Calculated properties

Calculations on a (0 0 1)-oriented surface of rutile-type iridium(IV) oxide (t_film = 6.3 Å) with DFT (PBEsol) yield a surface energy of 2.59 J/m2. With DFT (PBE), we obtain for a neutral yttrium self-interstitial in YPbPSe (P4/mmm) (cell size N_atoms = 32) a largest shift of a host atom of 0.613 Å.